transition-state theory on optB88-vdW//r2SCAN+rVV10 run on bare copper(111), dicarbonyl(cyclopentadienyl)(ethyl)ruthenium adsorbed on a full inhibitor layer of butanethiol (bound by BuSH → C4H9S* + ½ H2; 6.1 per nm²), 1.48 nm² cell (remark: not checked against measurements; with estimated vibrations) finished: decadic logarithm of the molecular desorption rate constant in s⁻¹ at 150 °C = 12.8
transition-state theory on r2SCAN+rVV10 run on bare TiN(100), (ethylcyclopentadienyl)(pyrrolyl)ruthenium adsorbed on a full inhibitor layer of aniline (bound by aniline → C6H6N* + ½ H2; 4.5 per nm²), 1.78 nm² cell (remark: not checked against measurements; its electronic state is in doubt; with estimated vibrations) finished: decadic logarithm of the molecular desorption rate constant in s⁻¹ at 150 °C = 11.9
transition-state theory on optB88-vdW//r2SCAN+rVV10 run on amorphous SiO2 with 4.1 OH per nm², (ethylcyclopentadienyl)(pyrrolyl)ruthenium adsorbed on a full inhibitor layer of (dimethylamino)trimethylsilane (bound by SiMe3(NMe2) + H* → SiC3H9* + C2H7N; 2.8 per nm²), 1.45 nm² cell (remark: not checked against measurements; one patch of a glass that a learned potential made; the slab has a lower form; with estimated vibrations) finished: decadic logarithm of the molecular desorption rate constant in s⁻¹ at 150 °C = 9.1, decadic logarithm of the molecular desorption rate constant in s⁻¹ at 250 °C = 10.8, decadic logarithm of the molecular desorption rate constant in s⁻¹ at 350 °C = 12.0
transition-state theory on optB88-vdW//r2SCAN+rVV10 run on bare tungsten(110), tricarbonyl(trimethylenemethane)ruthenium adsorbed on a full inhibitor layer of butanal (bound by butanal → C4H7O* + ½ H2; 4.0 per nm²), less one molecule per cell,, 1.48 nm² cell (remark: not checked against measurements; it binds more strongly between the inhibitors; with estimated vibrations) finished: decadic logarithm of the molecular desorption rate constant in s⁻¹ at 150 °C = 5.5, decadic logarithm of the molecular desorption rate constant in s⁻¹ at 250 °C = 8.3, decadic logarithm of the molecular desorption rate constant in s⁻¹ at 350 °C = 10.2